Computed values

1. amorphous In-Ga-Zn oxide (In:Ga:Zn = 10:1:1), In atom (bonded to 6 O at 2.15 to 2.26 Å), defect-free, quenched sample 3: LAK on r2SCAN geometries (remark: such values missed their lab check, which had only other elements; a learned potential made the glass) ¹¹⁵In nuclear quadrupole coupling constant (C_Q) -131 MHz
2. SiO2 on the polar faces of 4H-SiC, O atom (bonded to 2 Si at 1.61 to 1.62 Å with an angle of 165°; 2.9 Å from the defect's centre; 2.5 Å into the amorphous SiO2 from the interface at the Si face (0001) of 4H-SiC) at a Si dangling bond (backed by three C) with added F (charge 0; 0.1 Å into the 4H-SiC from the interface at the Si face (0001) of 4H-SiC) in a stack: r2SCAN ΔSCF on HSE06 geometries (remark: atoms' shifts narrowly missed their lab check; one small model of the interface) O 1s chemical shift relative to the same atom in the absence of the defect -0.17 eV
3. a-In₂O₃, reaction In-O + H2O → In-OH + H-O of one molecule with one In-O bond, lowest found in a search over such bonds: r2SCAN on r2SCAN+rVV10 geometries (remark: barely checked against measurements; a learned potential made the glass; probably about 0.2 eV too low, to judge by coupled cluster on molecules; the search is unsure in glasses with a metal; the molecule may have easier ways to react; the attacked bond doesn't fully break) reaction barrier measured from the free molecule and the empty glass 0.33 eV
4. a-In-Ga-O (cation ratio In:Ga = 1:1), O atom (bonded to 2 In and 1 Ga at 1.83 to 2.09 Å), defect-free, quenched sample 1: DFT (r2SCAN) (remark: such values missed their lab check; a learned potential made the glass) ¹⁷O quadrupole coupling constant (C_Q) 4.89 MHz, electric field gradient asymmetry parameter 0.41
5. indium gallium zinc oxide (space group P2/m), N_O-N_O complex, Ga and Zn ordered in rows, charge +1, Ci but nearly C2h symmetry, local vibrational mode: the 2nd highest of 3 found about its light atoms: PBEsol at r2SCAN's lattice (remark: its lab check passed, but had no case like this; the defect has a further local mode, which wasn't calculated) mode frequency (harmonic) 750 cm-1
6. layer of O adatoms on the (111) surface of Cu, 0.9 nm² cell: optB88-vdW//rev-vdW-DF2 (remark: the surface itself rearranges; at best metastable in rev-vdW-DF2) adlayer formation energy per adsorbate at 8.9/nm², with gas-phase O₂ as the reference state -1.59 eV
7. mono-H-terminated Si(111), one H per top-layer Si, etch step (*Si)3SiH + H2(g) → (*Si)2SiH2 + *SiH (H2 breaking the Si-Si back bond), 1.15 nm² cell: r2SCAN+rVV10 length of the new Si-H bond in the product (shorter of two) 1.48 Å, length of the new Si-H bond in the product (longer of two) 1.49 Å
8. amorphous In-Ga-Zn-O (In:Ga:Zn = 4:2:3), In atom (bonded to 6 O; 3.04 Å from the defect) at interstitial H (charge +1; as a hydroxyl; nearest metals Zn at 2.3 Å, In at 2.4 Å, Ga at 2.5 Å, Zn at 2.7 Å and In at 3.0 Å): HSE06 on r2SCAN geometries (remark: such values missed their lab check, which had only other elements; a learned potential made the glass; includes a lasting rearrangement of the glass) ¹¹⁵In nuclear quadrupole coupling constant (C_Q) -222 MHz
9. amorphous Al₂O₃ with 7.2×10¹⁴ OH/cm², reaction C6H5S* + H2 → PhSH + H* at a full inhibitor layer of benzenethiol (bound by PhSH + OH* → C6H5S* + H2O; 2.7 per nm²), 1.11 nm² cell: r2SCAN+rVV10 (remark: one patch of a glass that a learned potential made; the reference surface relaxed to a lower form; the slab has a lower form) d_H-Al (new bond, product state) 1.70 angstrom
10. product complex of the gas-phase protolysis Ir(acac)(cod) + CH3OH → Ir(CH3O)(cod) + Hacac, singlet; Hacac: acetylacetone (enol), acac: acetylacetonate, cod: 1,5-cyclooctadiene: r2SCAN-D4//ωB97X-D3(BJ) (remark: not checked against measurements) enthalpy relative to the separated reactants at 298 K 49.9 kJ/mol
11. saddle point for B migration into the Ru(0001) surface, 1.7 B atoms/nm², between its most stable site on the surface and that up to 2.15 Å deep: rev-vdW-DF2 B local-mode frequency, lower of two normal to the migration path, host frozen 741 cm-1, higher of the two B vibrational frequencies perpendicular to the path (host atoms fixed) 743 cm-1
12. the gas-phase ligand exchange SiCl(CH3)3 + SiH2Cl2 → SiCl2(CH3)2 + SiH2ClCH3: r2SCAN-D4//ωB97X-D3(BJ) (remark: not checked against measurements) enthalpy change from reactants to products at 298 K -12.9 kJ/mol
13. OH-terminated α-cristobalite SiO₂(101) with 4.9 single Si-OH groups per nm², band of the symmetric Si-O stretch of O bonded to C and Si (mixed with the skeletal bend at Si bonded to C and three O; the higher in wavenumber of 2 such; one mode per cell) at the reacting site after the step O-H* + SiPh(OMe)3 → O-SiPh(OMe)2* + MeOH, 1.6 nm² cell: DFT (PBEsol) (remark: not checked against measurements; the product may have lower forms; rough, from few k-points) in-plane IR intensity per cell (x + y) 170 km/mol
14. OH-terminated m-ZrO₂(-111) (4.5 bridging OH nm⁻²), surface O atom (bonded to 2 H and Zr; donating an H bond to O; 0.9 Å above the adsorbate-free surface's top heavy atom) beside reacted MeSO3H (split into CH3O3S (on Zr) and H (on O)), coverage 0.75 per nm²: r2SCAN ΔSCF on r2SCAN+rVV10 geometries (remark: its lab check passed, but had no case like this; other products may be lower) O 1s binding energy (referenced to the vacuum level of the adsorbate-free surface, calibrated to one measured line) 538.68 eV, ΔBE(O 1s) vs. the substrate peak 4.02 eV, initial-state O 1s chemical shift referenced to the substrate signal 1.97 eV, final-state term of ΔEB(O 1s) relative to the substrate peak 2.05 eV
15. distorted cubic TaN(100), bare, with adsorbed HCOOH, coverage 0.65 per nm², reacted: split into CHO2 (on Ta) and H (on N), 1 O-H bond opened: vdW-DF2 (remark: the same calculation in r2SCAN+rVV10 missed its lab check; the thin slab distorts; the surface is metastable, as it has a lower form; other products may be lower) reaction energy for chemisorption from the gas, with reaction at the surface (negative = exothermic) -2.71 eV
16. second intermediate in the aqueous cleavage of the Si-Si bond of SiH2(OH)-SiH2CH3 (a cluster model of carbon-doped silicon) by F⁻, 3 further explicit waters, etchant at 1 mol/L, associative path; at this point: with the bond broken and a new group on the center: ωB97M-V/SMD//B3LYP-D4 q_IAO(central Si) 1.44 e, intrinsic atomic orbital (IAO) charge of the departing silicon -0.01 e, Wiberg bond order of the new Si–F bond 0.60
17. amorphous In-Ga-Zn-O (In:Ga:Zn = 2:1:2), O atom (bonded to 2 In and 2 Zn; 3.98 Å from the defect) at an O vacancy (charge +2; the missing O was bonded to 2 Ga and 1 Zn; nearest metals Zn at 2.1 Å, Ga at 2.3 Å, Ga at 2.8 Å, Zn at 3.1 Å and In at 3.1 Å): DFT (r2SCAN) (remark: such values missed their lab check; a learned potential made the glass) ¹⁷O quadrupole coupling constant (C_Q) 2.05 MHz, electric field gradient asymmetry parameter 0.70
18. Pt(CH3C(O)CHC(CH2)O) adsorbed on Si-terminated PtSi(011) (axes b < a < c): RPBE//rev-vdW-DF2 (remark: the same calculation in rev-vdW-DF2 missed its lab check) reaction energy to form it from solid platinum and gaseous CH₄, H₂O and H₂ 5.93 eV
19. zinc-blende BP (space group F-43m), interstitial Li, charge +1, no free-carrier scattering, 1e20 defects/cm³, 300 K, relaxation-time approximation: PBEsol (partly with r2SCAN force constants) + T-matrix and Boltzmann transport (remark: the same calculation in r2SCAN missed its lab check on dopants that give free carriers) phonon frequency at 50% cumulative lattice thermal conductivity 4.7 THz, phonon MFP at 50% thermal conductivity accumulation 770 nm
20. Sn₃PdBa (space group I4mm), r2SCAN structure: HSE06 + Boltzmann transport with a constant relaxation time (remark: the same calculation in r2SCAN missed its lab check on Hall coefficients for a constant mean free path; a component's sign depends on the scattering that is assumed) ordinary Hall effect (OHE) coefficient in a weak a-axis magnetic field at 295 K (negative for electrons) 2.83 ×10⁻¹⁰ m³/C, normal Hall coefficient at 295 K in a weak magnetic field parallel to c (negative for n-type conduction) 5.76 ×10⁻¹⁰ m³/C, ordinary ⟨RH⟩ (295 K, B → 0, orientation average) 3.81 ×10⁻¹⁰ m³/C
21. carborundum (space group P6₃mc), P on Si's site at the double Shockley stacking fault (6,2) on (0001), 4H polytype, Zhdanov numbers counted towards the Si face, charge +1: r2SCAN (VASP) (remark: not checked against measurements; uncertain by about 0.01 eV from the potential step across the fault) energy change on moving the guest from a bulk cubic site on its lower-energy side of the polar fault to the site nearest the fault plane (negative if bound) 0.100 eV, energy change on moving the guest from a bulk cubic site on its lower-energy side of the polar fault to the lowest-energy site near the fault (negative if bound) 0.037 eV
22. amorphous HfO₂ with 6.7×10¹⁴ OH/cm², reaction O-H* + Hf(MeCp)2Me(OMe) → O-Hf(MeCp)2Me* + MeOH (Hf(MeCp)2Me(OMe) = methoxo(methyl)bis(methylcyclopentadienyl)hafnium), 1.19 nm² cell, gas at 10 Pa: transition-state theory on ωB97M-V//r2SCAN+rVV10 (remark: not checked against measurements; one patch of a glass that a learned potential made) Ea,des of the gaseous product at 250 °C (Arrhenius) 0.57 eV, log10 of the rate coefficient for desorption of the gaseous product in s⁻¹ at 250 °C 10.1
23. gas-phase dissociative ionization e⁻ + Rh(cod) → Rh⁺ + cod + 2 e⁻, cod: 1,5-cyclooctadiene: r2SCAN-D4//ωB97X-D3(BJ) (remark: not checked against measurements; an atom's spin-orbit lowering may be too small) thermochemical threshold at 0 K 10.85 eV
24. the reactant complex of the gas-phase reaction HN(CH3)2 + Si(O)(OSiH3)2 → Si(OH)(OSiH3)2(N(CH3)2), singlet; second reactant: a molecular model of a silanone, which is an Si=O; surface modeled: silica: ωB97M-V//ωB97X-D3(BJ) (remark: not checked against measurements) enthalpy relative to the separated reactants at 298 K -170.2 kJ/mol